Computed values

[r²SCAN on r²SCAN+rVV10 geometries] vacuum-separated HfO2 (001) slab containing 6 cation planes and constructed from the non-centrosymmetric orthorhombic structure (space group Pca2_1), polar along c, each face carrying 3 H2O per 26 Å² cell, with 1 H⁺ fewer on the positive face and 1 more on the negative face (remark: not checked against measurements): surface energy γ (mean of both faces, relative to the crystal and free H2O at 0 K) = -0.56 J/m^2, formation energy relative to monoclinic P21/c bulk and gas-phase H2O at 0 K = -91.1 meV per cation, polymorph energy of the bulk from which the slab was cut, measured from the monoclinic (P21/c) bulk = 61.7 meV per cation
[one-shot HSE06 on r²SCAN+rVV10 orbitals and geometries] isolated GaN(11-20) slab of 8 cation planes built from the P6_3mc wurtzite phase, clean slab (remark: not checked against measurements): surface energy γ (mean of both faces) = 1.87 J/m^2, energy relative to bulk wurtzite (P63mc) = 418.4 meV per cation
[PBEsol on r²SCAN+rVV10 geometries] unsupported (010) nanosheet comprising 8 cationic layers of m-Hf0.5Zr0.5O2 (P21/c), Hf and Zr alternating from plane to plane, clean and uncapped (remark: not checked against measurements): surface energy γ (mean of both faces) = 1.42 J/m^2, relative energy ΔE referenced to monoclinic P21/c bulk = 293.2 meV per cation, magnitude of the vacuum-level step across the film = 0.02 eV
[RPBE//rev-vdW-DF2] tungsten silicide (WSi2) (I4/mmm), (213) surface, axes: 3.2 × 3.2 × 7.9 Å (remark: not checked against measurements): surface energy γ = 2.30 J/m^2
[r²SCAN+rVV10] free-standing (112) slab of tetragonal (P42/nmc) ZrO2 with 8 cation layers, Miller indices based on a 3.6 × 3.6 × 5.2 Å unit cell, replacement of 3 O with 2 N, 1 such per 37 Å² cell on each surface (remark: not checked against measurements; it may have no barrier to the lower form; only metastable): surface energy γ (mean of both faces, relative to the crystal and free NH3 and H2O at 0 K) = 3.84 J/m^2, ΔE vs. bulk m-phase (P21/c) and free NH3 and H2O at 0 K = 1168.8 meV per cation, formation energy from the clean slab per 2 N substituted for 3 O (NH3 consumed, H2O released, negative if exothermic) = 4.382 eV, ΔE above the lowest-energy configuration found for the same film = 13 meV per cation, magnitude of the vacuum-level step across the film = 0.19 eV, ionisation potential shift relative to the clean slab (measured from the bulk valence band maximum, averaged over the two faces) = -0.23 eV
[r²SCAN+rVV10//rev-vdW-DF2] Rh2Si (Pnma), (101) surface, outer planes as cut: Rh/Rh/Si/Si at depths of 0.0/0.2/0.5/1.5 Å, axes: 5.5 × 3.9 × 7.4 Å (remark: not checked against measurements): surface energy γ = 2.80 J/m^2
[optB88-vdW//rev-vdW-DF2] dinickel silicide (Ni2Si) (Pnma), (001) surface, outer planes as cut: Ni/Ni/Si/Ni at depths of 0.0/0.7/1.3/1.7 Å, axes: 5.0 × 3.7 × 7.0 Å (remark: not checked against measurements): surface energy γ (at mid-range chemical potentials) = 2.36 J/m^2
[r²SCAN+rVV10//rev-vdW-DF2] WAl5 (P6322), (10-10) surface, outer planes as cut: Al3W/Al4/Al3W/Al2 at depths of 0.0/1.4/2.9/4.2 Å (remark: not checked against measurements): surface energy γ = 2.40 J/m^2
[rev-vdW-DF2] CuAl2 (I4/mcm), (111) surface, outer planes as cut: Al2/Al/Cu2/Al at depths of 0.0/0.6/0.8/1.0 Å, axes: 6.0 × 6.0 × 4.9 Å (remark: not checked against measurements): surface energy γ (at mid-range chemical potentials) = 1.33 J/m^2, surface energy γ (Al-poor limit) = 1.34 J/m^2, surface energy γ (Al-rich limit) = 1.33 J/m^2
[r²SCAN+rVV10] a free-standing (100) film of 8 cation layers cut from anatase (I41/amd) TiO2, 2×1 cell, with 4 H2O taken up on each face per 72 Å² cell (remark: this method missed its lab check): surface energy γ (mean of both faces, relative to the crystal and free H2O at 0 K) = -0.02 J/m^2, [E(slab + n H2O) − E(bare slab) − n E(H2O)]/n = -1.108 eV
[PBEsol on r²SCAN+rVV10 geometries] a free-standing (01-11) film of 6 cation layers cut from hexagonal (P-3m1) La2O3, indexed on a 3.9 × 3.9 × 6.1 Å cell, bare (remark: not checked against measurements): surface energy γ (mean of both faces) = 0.72 J/m^2, energy relative to the bulk hexagonal (P-3m1) phase = 205.0 meV per cation, magnitude of the vacuum-level step across the film = 0.00 eV
[optB88-vdW//rev-vdW-DF2] vanadium trialuminide (VAl3) (I4/mmm), (103) surface, outer planes as cut: Al/V/Al/Al at depths of 0.0/0.6/1.1/1.7 Å, axes: 3.8 × 3.8 × 8.3 Å (remark: not checked against measurements): surface energy γ (at mid-range chemical potentials) = 2.31 J/m^2
[LDA on rescaled PBEsol geometries] Ti (P63/mmc), (0001) surface, unreconstructed (remark: not checked against measurements): surface energy γ = 2.24 J/m^2 [observed: Ti (phase not stated): mean surface energy 1.7 J/m² (high temperature, printed temperature unit doubtful)]
[r²SCAN on r²SCAN+rVV10 geometries] freestanding (101)-oriented rutile SnO2 (P42/mnm) film 6 cation layers thick, with 1 NH in place of 1 O per face in a 27 Å² surface unit cell (remark: not checked against measurements): surface energy γ (mean of both faces, relative to the crystal and free NH3 and H2O at 0 K) = 2.00 J/m^2, energy relative to the bulk rutile (P42/mnm) phase and free NH3 and H2O at 0 K = 566.4 meV per cation, ΔE_rxn of the bare slab with NH3, evolving H2O, per O exchanged for NH (negative if exothermic) = 0.475 eV
[LDA on r²SCAN+rVV10 geometries] free-standing (0001) film of 4 cation layers cut from layered hexagonal (P63/mmc) AlN, indices defined for lattice constants 3.3, 3.3, 4.1 Å, nothing adsorbed (remark: not checked against measurements): surface energy γ (mean of both faces) = 1.11 J/m^2, energy relative to bulk wurtzite (P63mc) = 503.5 meV per cation, energy of the crystal that it was cut from relative to the bulk wurtzite (P63mc) phase = 177.8 meV per cation, magnitude of the vacuum-level step across the film = 0.00 eV